Computed values

Calculations on rhombohedral MgCdZn3S5 in R3m, no. 160 with HSE06 hybrid DFT yield a theoretical bandgap energy of 2.88 eV.